When the CH3C(CH)CH3* → CH3C(C)CH3* + H* step on Al-terminated D0₂₃-ZrAl3(110) is calculated with rev-vdW-DF2 (remark: this method missed its lab check), the intrinsic activation energy of the surface step, from the adsorbed reactant is 0.86 eV.
When the reaction CH3CH(CH3)OH* → CH3CH(CH2)OH* + H* on Mo(110) precovered with 1.7 PhEt per nm² (1.75 nm² cell, PhEt: ethylbenzene) is calculated with r2SCAN+rVV10//rev-vdW-DF2 (remark: the same calculation in rev-vdW-DF2 missed its lab check on clean surfaces' barriers; the search may have missed a lower arrangement of the layer), the intrinsic activation energy of the surface step, from the adsorbed reactant is 0.77 eV.
We ran optB88-vdW//rev-vdW-DF2 on the dissociation step *RhCl(PF3)2 → *RhCl(PF3) + *PF3 on O/Rh(111) with 5.1 O atoms per nm² already on the surface (1.57 nm² cell) (remark: the same calculation in rev-vdW-DF2 missed its lab check on clean surfaces' barriers; the barrier may be too high, as the path starts above the reactants' lowest state) and found that its intrinsic activation energy of the surface step, from the adsorbed reactant is 0.67 eV, its E_TS relative to the gas-phase reactant is -2.10 eV and its transition-state energy relative to that on the clean surface, both referenced to the gas phase is 1.17 eV.
When the surface step BH2OC(CF3)(CHC(CF3)(O))* → BHOC(CF3)(CHC(CF3)(O))* + H* on the Ir(211) surface is calculated with optB88-vdW//rev-vdW-DF2 (remark: the same calculation in rev-vdW-DF2 missed its lab check; a bond is so stretched that an adsorbate may be little more than its pieces; a lower, chelated state may have been missed; the barrier may be far too high, as the path may not begin at the reactant's lowest pose), the intrinsic activation energy of the surface step, from the adsorbed reactant is 0.30 eV.
When the reaction AlH(EtCp)* → AlH* + (EtCp)* on Al-terminated Ni2Al3(10-11) is calculated with rev-vdW-DF2 (remark: this method missed its lab check), the intrinsic activation energy of the surface step, from the adsorbed reactant is 0.36 eV.
We ran RPBE//rev-vdW-DF2 on the reaction Si2Cl6* → 2 SiCl3* on Co/Si-terminated CoSi(100) precovered with 20.5 Co per nm² (1.17 nm² cell) (remark: it may split as it lands; the path may rise further; only an estimate, as no saddle converged; further bonds break past the saddle; the reactant is unbound in this method, so this means little) and found that its intrinsic activation energy of the surface step, from the adsorbed reactant is 0.03 eV.
When the reaction Ru(CH3)Cp(CO)2* → Ru(CH3)Cp(CO)* + CO* on Ru(0001) precovered with 1.9 (Cp) per nm² (1.59 nm² cell) is calculated with optB88-vdW//rev-vdW-DF2 (remark: the same calculation in rev-vdW-DF2 missed its lab check on clean surfaces' barriers), the intrinsic activation energy of the surface step, from the adsorbed reactant is 0.18 eV and the E_TS relative to the gas-phase reactant is -2.56 eV.
We ran r2SCAN+rVV10//rev-vdW-DF2 on the dissociation step *CHCCHCH2CHC → *CCHCH2CHC + *CH on the (111) facet of Pt (remark: the same calculation in rev-vdW-DF2 missed its lab check; the saddle has no imaginary mode on a rigid slab) and found that its intrinsic activation energy of the surface step, from the adsorbed reactant is 0.84 eV.